First-principles data

cyclic C(CH2CH3)CH2CH2CH2CH adsorbed on the Rh(111) surface by rev-vdW-DF2 (remark: this method missed its lab check on binding energies) → ΔG_ads (harmonic approximation, 200 °C, 10 Pa) -0.12 eV, ΔG_ads (harmonic approximation, 300 °C, 10 Pa) 0.16 eV, ΔG_ads (harmonic approximation, 400 °C, 10 Pa) 0.44 eV
an isolated pair of neutral F and Tc atoms, lowest electronic state found, relative to the separate atoms by scalar-relativistic ωB97M-V (remark: not checked against measurements) → pair interaction energy at an interatomic distance of 0.2 Å 7365.3 eV, pair interaction energy at an interatomic distance of 0.25 Å 4589.5 eV, pair interaction energy at an interatomic distance of 0.3 Å 2988.2 eV, pair interaction energy at an interatomic distance of 0.35 Å 2032.1 eV, pair interaction energy at an interatomic distance of 0.4 Å 1438.6 eV, pair interaction energy at an interatomic distance of 0.45 Å 1050.7 eV
SiF2⁻ + SiH3 channel of dissociative attachment to Si(SiH3)F2 in the gas phase by CCSD(T)//ωB97X-D3(BJ) (remark: not checked against measurements) → thermochemical threshold E_th(0 K) 0.90 eV
O_i in a-InGaZnO4 (quench rate 270 K/ps), at a site where it rests at charge 0 as a peroxide ion, with O bonded to Zn at 2.00 Å, In at 2.07 Å, Ga at 2.30 Å, and O bonded to Ga at 1.95 Å, In at 2.31 Å, In at 2.56 Å by HSE06 hybrid DFT (remark: a learned potential made the glass; not checked against measurements, and a related check on crystals missed; a single hole may be bound too weakly; one site in one model; includes a lasting rearrangement of the glass) → effective U of the defect -0.57 eV